Crystal	Space group	Case	Theory	Remark	Result
amorphous HfO2 with 6.7 OH per nm²	-	reaction O-H* + Hf(NMe2)4 → O-Hf(NMe2)3* + HNMe2 (Hf(NMe2)4 = tetrakis(dimethylamido)hafnium) at a full inhibitor layer of hexamethyldisilazane (bound by SiMe3(NHSiMe3) + H* → SiC3H9* + SiC3H11N; 2.5 per nm²), 1.19 nm² cell, gas at 10 Pa	transition-state theory on r2SCAN+rVV10	not checked against measurements; a surface atom is drawn up, over an unknown barrier; one patch of a glass that a learned potential made; the top may be a constrained point on the way into the layer; with estimated vibrations	log10 of the net rate per site in s⁻¹ at 150 °C, ignoring competing reactions -14.3; log10 of the net rate per site in s⁻¹ at 250 °C, ignoring competing reactions -12.6; log10 of the net rate per site in s⁻¹ at 350 °C, ignoring competing reactions -11.4
monoclinic ZrO2	P21/c	Si on Zr's site next to interstitial O, in its lowest form at each charge	HSE06	the supercell may bias an open shell's anisotropy; not checked against measurements	lowest principal value of the elastic dipole tensor for q = +1, EF = E_VBM (positive = expansive) -9.0 eV; intermediate principal component of the defect elastic dipole in charge state +1, Fermi energy at the valence-band maximum, positive for a defect that expands the host -3.9 eV; largest principal value of the elastic dipole tensor in charge state +1 with the Fermi level at the VBM (positive for lattice expansion) 12.0 eV
Si(111):H with one H per top Si	-	etch step (*Si)3SiF + H2O(g) → (*Si)2SiF(OH) + *SiH (H2O breaking the Si-Si back bond), surface unit cell of 1.15 nm²	transition-state theory on ωB97M-V//r2SCAN+rVV10	r2SCAN+rVV10 missed its lab check on barriers	log10 of the reaction rate per free site (s⁻¹) from the gas at 1 Torr and 25 °C -23.3; log10 of the reaction rate per free site (s⁻¹) from the gas at 1 Torr and 250 °C -12.3; log10 of the reaction rate per free site (s⁻¹) from the gas at 1 Torr and 600 °C -6.4; log10 of the rate constant (s⁻¹) from the adsorbed state at 25 °C -17.2; log10 of the rate constant (s⁻¹) from the adsorbed state at 250 °C -5.3
reaction OH* → H* + O* on Si-terminated tetragonal MoSi2(112) precovered with 14.5 O per nm²	-	1.24 nm² surface supercell	optB88-vdW//rev-vdW-DF2	the same calculation in rev-vdW-DF2 missed its lab check on clean surfaces' barriers; the layer has a lower arrangement that the search missed; the surface itself rearranges; counts from the reactant's rearranged layer; the top may be too high, as its layer is in a higher form than the reactant's; may include a further rebuilding of the surface	difference in gas-referenced transition-state energy between the covered and clean surfaces (covered − clean) 0.00 eV
Sn(NMe2)4 adsorbed on bare amorphous InGaZnO4	-	coverage 0.86 per nm², intact	r2SCAN+rVV10	one small patch, and a learned potential made the glass	shortest adsorbate–surface Sn–O distance 2.08 Å; shortest adsorbate–surface N–In distance 2.20 Å; shortest adsorbate–surface N–Ga distance 2.05 Å; shortest adsorbate–surface N–Zn distance 2.03 Å; largest change in tin-nitrogen bond length on adsorption 0.362 Å; largest change in carbon-nitrogen bond length on adsorption 0.033 Å
amorphous SiO₂ surface with 1.4 free OH/nm²	-	etch step (*O)3SiF + HF(g) → (*O)2SiF2 + *OH (HF breaking the Si-O back bond, with a neighbouring group of the surface as the proton's relay), at the Si atom initially bonded to one F (1.58 Å) and three O (1.63, 1.63, 1.65 Å), 1.63 Å bond cleaved, 1.45 nm² surface cell	r2SCAN+rVV10	one patch of a glass that a learned potential made; one site of one small amorphous model; other bonds change too; the product has a lower form; the surface is metastable, as it has a lower form; charges from the smooth valence density	total Bader charge of the gas-derived atoms in the adsorbed product state -0.16 e
beta-Si₃N₄	-	N-site S, 3-fold Si-coordinated N site, mean distance 1.74 Å, total magnetic moment 0 μB for q = -1 and 1 μB for q = -2, metastable configuration for q = -1	r2SCAN + one-dimensional multiphonon theory with HSE06 coupling	it has rearranged away from the named sites; one charge is never the lowest (negative U); from an extrapolated curve; such values missed their lab check badly, and real capture can be far faster	σn (direct multiphonon, 300 K, q = -1) 2.9e-17 cm²
TiN(111) with a complete O monolayer at the would-be N positions and 1/3 ML of H bound to O	-	C atom (in C4H12N, which has no bond to the surface; bonded to 2 H, N and C) of reacted BuNH2 (turned into C4H12N (with H from the slab, with no bond to the surface)), surface concentration Γ = 1.08 nm⁻²	RPBE ΔSCF on r2SCAN+rVV10 geometries	not checked against measurements; an idealized termination; other products may be lower; a charge-transfer final state, so the main line may lie higher	core-level C 1s binding-energy shift (relative to C bonded to 2 H, N and C in gaseous BuNH2, after adding the adsorbate-free surface's work function) 0.05 eV
an isolated pair of neutral Be and Ni atoms	-	lowest electronic state found, head-on collision, by centre-of-mass energy	scalar-relativistic r2SCAN	not checked against measurements	internuclear separation at closest approach for E = 1000 eV 0.2916 Å; internuclear separation at closest approach for E = 3000 eV 0.177 Å
antipolar orthorhombic Pbca ZrO₂ with a cerium cation fraction of 6.25%	-	polar-phase (001) in-plane lattice, ε∥ = -2%, this phase in its lowest-energy epitaxial orientation, single quasirandom Zr₃₀Ce₂O₆₄ supercell	LDA	not checked against measurements	smallest pseudocubic lattice constant 4.942 Å; bpc (apc ≤ bpc ≤ cpc) 5.124 Å; longest edge of the pseudocubic cell 5.235 Å
gas-phase ion-pair formation e⁻ + SnCl4(py) → SnCl4⁻ + pyridine⁺ + e⁻	-	py: pyridine	PBE0-D3(BJ)//ωB97X-D3(BJ)	not checked against measurements	thermodynamic threshold energy at 0 K 7.12 eV
cyclo[C(O)CH₂CH₂CHCHCH₂CH₂CH]_ad + O_ad → cyclo[C(O)CH₂CHCHCHCH₂CH₂CH]_ad + OH_ad on the (111) surface of Cu	-	-	rev-vdW-DF2	this method missed its lab check	activation barrier with respect to the separately adsorbed reactants 0.51 eV
amorphous In-Ga-Zn oxide (In:Ga:Zn = 3:1:2)	-	In atom (bonded to 5 O; 4.00 Å from the defect) at an O vacancy (charge 0; the missing O was bonded to 2 In and 1 Ga; nearest metals In at 1.7 Å, In at 1.9 Å, Ga at 2.3 Å, In at 3.3 Å and In at 3.7 Å)	LAK on r2SCAN geometries	such values missed their lab check, which had only other elements; a learned potential made the glass; it may ionize in a larger cell	QCC C_Q for In-115 -203 MHz
pristine CoSi₂(111) terminated by a complete Si–Co–Si triple layer	-	surface Co atom (bonded to 7 Si, and to I of the adsorbate; 0.5 Å below the adsorbate-free surface's top heavy atom) beside reacted HI (split into I (on Co and Si) and H (on Co)), surface concentration Γ = 0.91 nm⁻²	PBEsol ΔSCF on r2SCAN+rVV10 geometries	its lab check passed, but had no case like this; its calibration, in a metal, may not carry over; other products may be lower	Fermi-referenced Co 2p3/2 XPS binding energy calibrated to a single measured peak 778.32 eV
Al(CH₃)₃Cl* + NiCl* → Al(CH₃)₂Cl* + Ni(CH₃)Cl* on NiAl(110) (Al/Ni termination)	-	-	rev-vdW-DF2	this method missed its lab check; the path may rise further; only an estimate, as no saddle converged	activation barrier with respect to the separately adsorbed reactants 0.39 eV
BH3 adsorbed on bare Ru(0001)	-	coverage 0.99 per nm², intact	vdW-DF2	the same calculation in r2SCAN+rVV10 missed its lab check	E(adsorbate/surface) − E(surface) − ½E(B₂H₆) -1.12 eV
free-standing TiO₂(001) thin film (rutile, P42/mnm, 10 cation layers)	-	2×2 slab model with a 84 Å² cross section, 12 H₂O added to each of its two faces	LDA on r2SCAN+rVV10 geometries	the same calculation in r2SCAN+rVV10 missed its lab check	surface energy (mean of both faces, relative to the crystal and free H2O at 0 K) -1.6 J/m2; E_ads per H₂O on the clean slab (negative if exothermic) -1.385 eV
monoclinic HfZrO₄	No. 7	Hf-site Mn, spin magnetic moments of 2 and 3 μB in charge states +1 and 0, respectively	HISS	the spin is unsure; may be a broken-symmetry spin state; such values missed their lab check	free-to-bound emission linewidth at 0 K (electron capture in charge state +1) 0.52 eV
an isolated pair of neutral Ta and Os atoms	-	lowest electronic state found, classical scattering by the repulsive part of the potential, Ta striking Os at rest, by laboratory energy	scalar-relativistic r2SCAN	not checked against measurements	nuclear stopping cross section at 195 eV 483 eV Å²; nuclear stopping cross section at 585 eV 1010 eV Å²; nuclear stopping cross section at 1951 eV 2080 eV Å²; nuclear stopping cross section at 5854 eV 3710 eV Å²
(Nb, N)-codoped HfO₂ in the antipolar Pbca structure (6.25% cation and 3.12% anion substitution, respectively)	-	zero external stress, random alloy modelled by one Hf₃₀Nb₂O₆₂N₂ SQS	r2SCAN+rVV10	not checked against measurements	energy difference from the polar Pca2_1 phase, E − E(Pca2_1) -18.2 meV per formula unit
Al(dmap)I2 adsorbed on Al-terminated θ-CuAl2(001)	-	dmap: 1-dimethylamino-2-propoxide	rev-vdW-DF2	this method missed its lab check; some starts fell apart, so it may be short-lived	ΔE_ads (negative for stable adsorption) -2.15 eV; formation energy (against Al(s), CH4(g), H2O(g), NH3(g), HI(g) and H2(g)) -1.37 eV
isolated system of one neutral vanadium atom and one neutral rhenium atom	-	lowest-energy state found, with respect to the isolated atoms	scalar-relativistic LDA	not checked against measurements	interaction energy at a separation of 0.3 Å 9582.0 eV; interaction energy at a separation of 0.35 Å 6386.7 eV; interaction energy at a separation of 0.4 Å 4348.4 eV; interaction energy at a separation of 0.45 Å 3031.0 eV; interaction energy at a separation of 0.5 Å 2169.5 eV; interaction energy at a separation of 0.6 Å 1177.9 eV
one Ru atom on freestanding graphene containing a 55-77 Stone-Wales defect	-	-	RPBE on r2SCAN+rVV10 geometries	not checked against measurements; assumes that the spin changes freely	through-sheet diffusion barrier from where the atom lands 2.93 eV
aqueous conversion of [WO2(C2H4O2)2(OH)2] (distorted octahedral, singlet, ligand bound by 2 carboxyl O, protonated at carboxyl O ×2) to [WO2(C2H3O2)(C2H4O2)(OH)] (octahedral, singlet, ligand bound by 3 carboxyl O, protonated at carboxyl O)	-	balanced by liquid water; ligand, in any protonation state: acetate	ωB97M-V/SMD//B3LYP-D4 with no outer waters	not checked against measurements	standard Gibbs free energy change at 25 °C 2.8 kJ/mol